| Compound | Space group | Theory | Computed band gap Eg [eV] |
|---|---|---|---|
| TlBiCdTe3 | Cmcm | r2SCAN+rVV10 | 1.00 |
| NaGeCl3 | R3c | r2SCAN+rVV10 | 3.77 |
| RaHgPb | P63mc | HSE | 0.00 |
| K2NiPdF6 | P4/mmm | HSE | 3.56 |